Crystal  Space group  Case  Method  Result
Cs$_{2}$SCl$_{5}$  P4/mmm, tetragonal  gap: G0W0, wavelength: 589, thickness: 500  r2SCAN+rVV10 with independent particles and G0W0's gap  difference in optical absorption threshold between polarizations 0.34 eV; optical absorption coefficient α at 589 nm 0.00 per μm; theoretical maximum solar cell efficiency for a film 500 nm thick 7.7 %; electronic contribution to the relative permittivity at the independent-particle level 4.19
Na$_{3}$Hg$_{6}$Sn$_{4}$F$_{23}$  P1, triclinic  gap: G0W0, wavelength: 589, thickness: 500  r2SCAN with independent particles and G0W0's gap  difference in optical absorption threshold between polarizations 0.00 eV; optical absorption coefficient α at 589 nm 0.00 per μm; theoretical maximum solar cell efficiency for a film 500 nm thick 0.0 %; electronic contribution to the relative permittivity at the independent-particle level 2.89; constringence 20.0
RbNaTiO$_{3}$  C2/c, monoclinic  gap: G0W0, wavelength: 589, thickness: 500  r2SCAN+rVV10 with independent particles and G0W0's gap  difference in optical absorption threshold between polarizations 0.64 eV; optical absorption coefficient α at 589 nm 0.00 per μm; electronic contribution to the relative permittivity at the independent-particle level 3.09; constringence 47.7
KTaMoO$_{6}$  R3m, rhombohedral  gap: G0W0, wavelength: 285, thickness: 500  r2SCAN with independent particles and G0W0's gap  difference in optical absorption threshold between polarizations 0.28 eV; optical absorption coefficient α at 285 nm 46.92 per μm; theoretical maximum solar cell efficiency for a film 500 nm thick 4.3 %; electronic contribution to the relative permittivity at the independent-particle level 5.32; constringence 13.0
B3AsSe3S3  Pa-3  gap: HSE06, wavelength: 589, thickness: 500  r2SCAN with independent particles and HSE06's gap  difference in optical absorption threshold between polarizations 0.00 eV; optical absorption coefficient α at 589 nm 0.00 per μm; theoretical maximum solar cell efficiency for a film 500 nm thick 1.8 %; electronic contribution to the relative permittivity at the independent-particle level 4.59; constringence 11.6
LiCuO$_{2}$  P2$_{1}$/c, monoclinic  gap: HSE06, wavelength: 589, thickness: 500  r2SCAN+rVV10 with independent particles and HSE06's gap  difference in optical absorption threshold between polarizations 0.09 eV; optical absorption coefficient α at 589 nm 0.00 per μm; theoretical maximum solar cell efficiency for a film 500 nm thick 11.5 %; electronic contribution to the relative permittivity at the independent-particle level 8.59
ScAs$_{2}$P$_{3}$  P2$_{1}$/m, monoclinic  gap: G0W0, wavelength: 1064, thickness: 500  r2SCAN with independent particles and G0W0's gap  difference in optical absorption threshold between polarizations 0.32 eV; theoretical maximum solar cell efficiency for a film 500 nm thick 10.2 %; electronic contribution to the relative permittivity at the independent-particle level 14.79
ThGeO4  I41/a  -  an independent-particle absorption spectrum (r2SCAN, shifted to HSE06's gap)  difference in optical absorption threshold between polarizations 0.06 eV; optical absorption coefficient α at 589 nm 0.00 per μm; birefringence at 589 nm 0.000; calculated absorption onset offset E$_{onset}$ − E$_{g}$ 0.06 eV
tungsten telluride  P$\bar{6}$m2, hexagonal  -  r2SCAN+D4 with independent particles and HSE06's gap  difference in optical absorption threshold between polarizations 0.86 eV
Ca$_{3}$AsCl$_{3}$  I4$_{1}$32, cubic  -  r2SCAN with independent particles and HSE06's gap  difference in optical absorption threshold between polarizations 0.00 eV; optical absorption coefficient α at 589 nm 0.00 per μm
potassium metaphosphate  P2$_{1}$/c, monoclinic  gap: HSE06, wavelength: 589, thickness: 500  r2SCAN with independent particles and HSE06's gap  difference in optical absorption threshold between polarizations 0.53 eV; optical absorption coefficient α at 589 nm 0.00 per μm; electronic contribution to the relative permittivity at the independent-particle level 2.35; constringence 82.7
barium disulfide  I4/mcm, tetragonal  gap: HSE06, wavelength: 589, thickness: 500  r2SCAN with independent particles and HSE06's gap  difference in optical absorption threshold between polarizations 0.29 eV; optical absorption coefficient α at 589 nm 0.00 per μm; theoretical maximum solar cell efficiency for a film 500 nm thick 4.5 %; electronic contribution to the relative permittivity at the independent-particle level 4.89
Ge$_{2}$ICl$_{3}$  Cm, monoclinic  gap: HSE06, wavelength: 589, thickness: 500  r2SCAN with independent particles and HSE06's gap  difference in optical absorption threshold between polarizations 2.31 eV; theoretical maximum solar cell efficiency for a film 500 nm thick 29.2 %; electronic contribution to the relative permittivity at the independent-particle level 4.32
Ba$_{2}$HfSbO$_{6}$  Cmmm, orthorhombic  gap: HSE06, wavelength: 589, thickness: 500  r2SCAN with independent particles and HSE06's gap  difference in optical absorption threshold between polarizations 0.02 eV; optical absorption coefficient α at 589 nm 0.00 per μm; theoretical maximum solar cell efficiency for a film 500 nm thick 7.4 %; electronic contribution to the relative permittivity at the independent-particle level 4.71
sulvanite-type copper tantalum telluride  -  gap: HSE06, wavelength: 1550, thickness: 500  r2SCAN+rVV10 with independent particles and HSE06's gap  difference in optical absorption threshold between polarizations 0.00 eV; optical absorption coefficient α at 1550 nm 0.00 per μm; theoretical maximum solar cell efficiency for a film 500 nm thick 12.1 %; electronic contribution to the relative permittivity at the independent-particle level 9.29
NaTa(BO$_{3}$)$_{2}$  R$\bar{3}$, rhombohedral  gap: G0W0, wavelength: 589, thickness: 500  r2SCAN with independent particles and G0W0's gap  difference in optical absorption threshold between polarizations 0.00 eV; optical absorption coefficient α at 589 nm 0.00 per μm; electronic contribution to the relative permittivity at the independent-particle level 3.04; constringence 52.9